Ni2ZnB (C2/m) by r2SCAN -> formation energy -0.3 eV per atom
Al$_2$TeS$_2$ (I4$_1$md, no. 109) by HSE06 -> formation energy -1.0 eV per atom